Task: estimate the r²SCAN result for NiRh$_2$Zn$_3$ intermetallic [P$\bar{3}$m1].
Answer: bulk modulus 187 GPa

Q: What does r²SCAN give for Ba$_3$Cu$_2$Ga$_3$ intermetallic [C2/m]?
A: The bulk modulus is 33 GPa.

Q: What does r²SCAN give for Rh$_5$Pd intermetallic [P4/mmm]?
A: The bulk modulus is 262 GPa.

Task: estimate the r²SCAN result for MgIrSn$_2$ intermetallic [Cmcm].
Answer: bulk modulus 108 GPa